La3Si2N3O4 (Immm) by RPBE -> energy of formation -2.08 eV per atom
Ti2S3Se (P3m1) by rev-vdW-DF2 -> energy of formation -1.38 eV per atom
NbAsO5 (Cc) by DFT (PBE) -> energy of formation -1.75 eV per atom
SnSi₅ (No. 156) by PET-OMat-S (machine-learned potential) -> energy of formation 0.11 eV per atom
ordered ZrSe₁.₅S₀.₅ (No. 8) by PBE+D3(BJ) -> energy of formation -1.42 eV per atom
LiAgCl2 (R-3m) by DFT (PBEsol) -> energy of formation -1.12 eV per atom
Zr₅CN₄ (No. 166) by rSCAN (remark: doubtful: it includes the strain energy of another functional's geometry) -> energy of formation -1.83 eV per atom
ZnSiCl₆ (No. 148) by DFT (PBE) -> energy of formation -0.91 eV per atom
Ga2AsBi (P3m1) by MACE-MPA-0 (machine-learned potential) -> energy of formation -0.10 eV per atom
ordered Zr₀.₅Ti₀.₅Te₂ (No. 36) by optB88-vdW (remark: doubtful: it includes the strain energy of another functional's geometry) -> energy of formation -0.61 eV per atom
GeSnSeTe (P-6m2) by rev-vdW-DF2 -> energy of formation -0.15 eV per atom
FePtNi2 (Pmm2) by DFT (PBE) -> energy of formation -0.11 eV per atom
InAl₅N₆ (No. 157) by r2SCAN meta-GGA -> energy of formation -1.41 eV per atom
TaMoC₂ (No. 123) by WC -> energy of formation -0.29 eV per atom
YCo₄Al₈ (No. 139) by DFT (PBEsol) -> energy of formation -0.53 eV per atom
ZrW₂MoN₄ (No. 10) by DFT (PBE) (remark: doubtful: it includes the strain energy of another functional's geometry) -> energy of formation -0.63 eV per atom